DFT results

* POF3 adsorbed on Rh(100): detailed balance with unit sticking on rev-vdW-DF2 (remark: this method missed its lab check on binding energies) log10 of the desorption rate constant in s⁻¹ at 200 °C 8.3, log10 of the desorption rate constant in s⁻¹ at 300 °C 9.7, log10 of the desorption rate constant in s⁻¹ at 400 °C 10.7
* surface-bound CH3CH(CH3)NCHCH3 on aluminum-terminated NiAl(100): detailed balance with unit sticking on r2SCAN+rVV10//rev-vdW-DF2 (remark: the same calculation in rev-vdW-DF2 missed its lab check on binding energies) log10 of the desorption rate constant in s⁻¹ at 200 °C -8.5, log10 of the desorption rate constant in s⁻¹ at 300 °C -3.8, log10 of the desorption rate constant in s⁻¹ at 400 °C -0.5